At the DFT (r2SCAN) level, a (01$\bar{1}$8)-oriented surface of CaHf$_{3}$N$_{4}$ [R$\bar{3}$m, no. 166] shows a r2SCAN molecular adsorption energy of H$_{2}$O of -0.75 eV.

At the DFT (r2SCAN) level, a (012)-oriented surface of Mn$_{3}$CoB$_{4}$ [Pm, no. 6] shows a r2SCAN molecular adsorption energy of H$_{2}$O of -0.69 eV.

According to DFT (r2SCAN), a (111)-oriented surface of ThRu$_{2}$B$_{2}$ [Fddd, no. 70] has a r2SCAN molecular adsorption energy of H$_{2}$O of -1.12 eV.

At the DFT (r2SCAN) level, the (100) surface of Zr4Fe4Ge7 [I4/mmm] shows a r2SCAN molecular adsorption energy of H$_{2}$O of -1.10 eV.

At the DFT (r2SCAN) level, a (001)-oriented surface of La$_{2}$Cu$_{2}$Ga [Immm, no. 71] shows a r2SCAN molecular adsorption energy of H$_{2}$O of -0.85 eV.

According to DFT (r2SCAN), a (11$\bar{2}$0)-oriented surface of Hf$_{2}$Ni$_{3}$Si [P6$_{3}$/mmc, no. 194] has a r2SCAN molecular adsorption energy of H$_{2}$O of -0.90 eV.

According to DFT (r2SCAN), a (110)-oriented surface of GdTl [P4/mmm, no. 123] has a r2SCAN molecular adsorption energy of H$_{2}$O of -0.86 eV.

At the DFT (r2SCAN) level, a (10$\bar{1}$1)-oriented surface of C40 NbSi$_{2}$ shows a r2SCAN molecular adsorption energy of H$_{2}$O of -0.29 eV.

At the DFT (r2SCAN) level, the (111) surface of Pd [Fm-3m] shows a r2SCAN molecular adsorption energy of H$_{2}$O of -0.37 eV.

At the DFT (r2SCAN) level, a (010)-oriented surface of Ti$_{3}$MoRh [Cmcm, no. 63] shows a r2SCAN molecular adsorption energy of H$_{2}$O of -0.83 eV.

At the DFT (r2SCAN) level, the (0001) surface of Ti3Al [P63/mmc] shows a r2SCAN molecular adsorption energy of H$_{2}$O of -0.95 eV.

At the DFT (r2SCAN) level, the (001) surface of ZrGeSb [P4/nmm] shows a r2SCAN molecular adsorption energy of H$_{2}$O of -0.24 eV.

According to DFT (r2SCAN), a (210)-oriented surface of NbVP [Pnma, no. 62] has a r2SCAN molecular adsorption energy of H$_{2}$O of -0.80 eV.

At the DFT (r2SCAN) level, a (102)-oriented surface of ordered In$_{0.5}$Ga$_{0.5}$Bi [I$\bar{4}$2d, no. 122] shows a r2SCAN molecular adsorption energy of H$_{2}$O of -0.56 eV.

According to DFT (r2SCAN), a (210)-oriented surface of Ca$_{2}$In [Pnma, no. 62] has a r2SCAN molecular adsorption energy of H$_{2}$O of -1.09 eV.

According to DFT (r2SCAN), a (001)-oriented surface of BiIn$_{3}$Te$_{4}$ [I4/mmm, no. 139] has a r2SCAN molecular adsorption energy of H$_{2}$O of -0.27 eV.

At the DFT (r2SCAN) level, a (001)-oriented surface of Dy$_{3}$Rh$_{2}$Ga$_{9}$ [Immm, no. 71] shows a r2SCAN molecular adsorption energy of H$_{2}$O of -0.96 eV.

At the DFT (r2SCAN) level, a (101)-oriented surface of Ni$_{3}$Pt [Pmmm, no. 47] shows a r2SCAN molecular adsorption energy of H$_{2}$O of -0.48 eV.

According to DFT (r2SCAN), a (111)-oriented surface of Co$_{21}$Sn$_{2}$B$_{6}$ [Fm$\bar{3}$m, no. 225] has a r2SCAN molecular adsorption energy of H$_{2}$O of -0.29 eV.

At the DFT (r2SCAN) level, a (130)-oriented surface of V$_{4}$GaC$_{2}$ [Cmcm, no. 63] shows a r2SCAN molecular adsorption energy of H$_{2}$O of -0.85 eV.

According to DFT (r2SCAN), a (001)-oriented surface of B19 TiPd has a r2SCAN molecular adsorption energy of H$_{2}$O of -0.65 eV.

At the DFT (r2SCAN) level, a (010)-oriented surface of Mn$_{5}$FeCo$_{6}$ [Cmmm, no. 65] shows a r2SCAN molecular adsorption energy of H$_{2}$O of -0.50 eV.

At the DFT (r2SCAN) level, a (10$\bar{1}$1)-oriented surface of Pd$_{3}$Se$_{2}$ [R32, no. 155] shows a r2SCAN molecular adsorption energy of H$_{2}$O of -0.39 eV.

According to DFT (r2SCAN), a (110)-oriented surface of BaZn$_{12}$ [I4/mmm, no. 139] has a r2SCAN molecular adsorption energy of H$_{2}$O of -0.76 eV.

According to DFT (r2SCAN), a (111)-oriented surface of Ni$_{2}$AuAl [P4/mmm, no. 123] has a r2SCAN molecular adsorption energy of H$_{2}$O of -0.50 eV.

At the DFT (r2SCAN) level, a (100)-oriented surface of Sr$_{3}$Ni$_{2}$In$_{3}$ [C2/m, no. 12] shows a r2SCAN molecular adsorption energy of H$_{2}$O of -0.80 eV.

According to DFT (r2SCAN), the (111) surface of HoAl3 [Pm-3m] has a r2SCAN molecular adsorption energy of H$_{2}$O of -0.79 eV.

According to DFT (r2SCAN), a (001)-oriented surface of Rb$_{3}$Sn$_{4}$ [Immm, no. 71] has a r2SCAN molecular adsorption energy of H$_{2}$O of -0.57 eV.

According to DFT (r2SCAN), a (110)-oriented surface of Ta$_{2}$NbRu [Fm$\bar{3}$m, no. 225] has a r2SCAN molecular adsorption energy of H$_{2}$O of -0.85 eV.

According to DFT (r2SCAN), the (010) surface of MoIr2 [Pnma] has a r2SCAN molecular adsorption energy of H$_{2}$O of -0.91 eV.

At the DFT (r2SCAN) level, a (10$\bar{1}$0)-oriented surface of Pd$_{7}$B$_{3}$ [P6$_{3}$mc, no. 186] shows a r2SCAN molecular adsorption energy of H$_{2}$O of -0.51 eV.

According to DFT (r2SCAN), a (010)-oriented surface of Hf$_{2}$TiN$_{2}$ [C2/m, no. 12] has a r2SCAN molecular adsorption energy of H$_{2}$O of -0.88 eV.